First-principles data

Calculations on Ti2Ir3Pt3 in Pmmm with DFT-r2SCAN yield an occupation n_3d per Ti atom of 2.8, an occupied Ti 3d band center relative to the Fermi level of -3.06 eV, an occupation n_5d per Ir atom of 7.9, an occupied Ir 5d band center relative to the Fermi level of -3.41 eV, an occupation n_5d per Pt atom of 8.8 and an occupied Pt 5d band center relative to the Fermi level of -4.34 eV.
Calculations on tetragonal Mn₂AsO₆ in P4₂/mnm with r²SCAN+U yield a site-resolved magnetic moment (Mn) of 3.09 μB and a site-resolved magnetic moment (As) of 0.03 μB.